DFT results

## cubic Y2O3, H-Ca pair (H(i)–Ca(Y)), charge -1, spin 1/2, on the Y site with 6 O at a mean 2.28 Å, about C1 symmetry, nucleus: Y with 6 O at 2.24 to 2.33 Å and 1 H at 2.32 Å, 2.32 Å from the atom with the most spin
r²SCAN on HSE06 geometries results
remark: this charge is never the stable one; the isotropic part lacks core polarization
A_iso(⁸⁹Y): 9.30 MHz
A_dip(⁸⁹Y) (A∥ = A_iso + 2A_dip): -0.32 MHz